First-principles data

InAl2NP2 (Imm2)
functional: HSE12s
calculated smallest direct gap: 1.768 eV

HfNiAl5 (P4/mmm), Zr_Hf, 1 of 4 replaced
functional: HSE06
density of states within about 0.4 eV of the Fermi level: 0.299 states/eV per atom

ScFeIrRh(110) surface (F-43m), film thickness 4.4 Å
functional: PBEsol+SOC
work function: 3.95 eV

Hf5TaFe4(110) surface (P4/mmm), film thickness 6.6 Å
functional: HSE06
calculated band gap: 0.00 eV

ordered Hf0.5Zr0.5NbN2 (P-6m2), neutral V_N (next to 3 Nb and 3 Zr), 32-atom cell, chemical potentials of the pure elements
functional: HSE06
remark: doubtful: it includes the strain energy of another functional's geometry
formation energy: 3.06 eV

Ca3WN3 (P63/m), (0001) surface, 12.5 Å film
functional: HSE06
density of states within about 0.2 eV of the Fermi level: 0.195 states/eV per atom

Ti3FeRh2(101) surface (P4/mmm), film thickness 5.6 Å
functional: HSE06
remark: doubtful
density of states within about 0.2 eV of the Fermi level: 0.352 states/eV per atom

MnS2 (R-3m), atomically thin sheet, 1 layer thick
functional: LDA
net magnetic moment: 0.91 μB per atom

orthorhombic BaSi2 (Pnma), Se substituting for Si (site 3 of 3), 1 in 16
functional: r2SCAN-L
calculated widest gap near the Fermi level: 0.601 eV
calculated gap between filled and empty levels: 0.601 eV
experiment: undoped BaSi2 (orthorhombic, BaSi2 type, Pnma): band gap = 1.3 eV (300 K, indirect; one of two listed values)

Nb6MoCr(100) surface (I4/mmm), film thickness 6.8 Å
functional: HSE06
remark: doubtful: the cells may be in different spin or electronic states, so their differences needn't come from the stated change
work function: 4.54 eV

RbCN4HO (P-1), P substituting for C, 1 in 6
functional: LDA
net spin moment of the cell: 1 μB
largest spin moment on one atom: 0.400 μB

orthorhombic CaZrO3 (Pnma), Er substituting for Ca, 1 in 8
functional: PBEsol
substitution energy: 0.09 eV

ScOF (Fddd), Mg_Sc, 1 of 8 replaced
functional: HSE06
remark: doubtful: it includes the strain energy of another functional's geometry
substitution energy: 6.03 eV

UCo3 (C2/m), Rh substituting for Co (site 1 of 3), 1 in 27
functional: r2SCAN
lattice constant a: 8.214 Å
lattice constant b: 4.743 Å
lattice constant c: 8.459 Å
mean distance from the doped site to its 6 nearest neighbours: 2.512 Å
change in volume per atom: 1.239 %

PtGaSi (P4/nmm), neutral Si-on-Ga antisite, 24-atom cell
functional: PBEsol
density of states within about 0.4 eV of the Fermi level: 0.283 states/eV per atom

CaAlSiO4F (C2/c)
functional: mBJ
hole mass (harmonic mean over directions): 3.193 m_e

TaWMo2 (P4/mmm), neutral Ta vacancy, 32-atom cell, from the pure elements
functional: OFR2
remark: doubtful: it includes the strain energy of another functional's geometry
formation energy: 4.91 eV

Y5NiAu4 (P4/mmm)
functional: r2SCAN+rVV10
density of states within about 0.2 eV of the Fermi level: 0.595 states/eV per atom

ordered InP0.5As0.5 (R3)
functional: PBEsol
calculated gap between filled and empty levels: 0.000 eV

TaMnNi5Rh (Pmmm)
functional: BEEF-vdW
net magnetic moment: 0.56 μB per atom

LaAu2Ag2(100) surface (I4/mmm), film thickness 4.0 Å
functional: WC
remark: doubtful: it includes the strain energy of another functional's geometry
surface energy: 1.34 J/m²

ordered RuAl1.5Ga0.5 (C2)
functional: HSE06
volume: 13.7 Å³ per atom

Cd4Se3Te (R3m), (11-20) surface, 6.6 Å film
functional: HISS
ionization potential: 6.30 eV

Ga3NPSb (Cm)
functional: MACE-MPA-0 (machine-learned potential)
volume: 19.7 Å³ per atom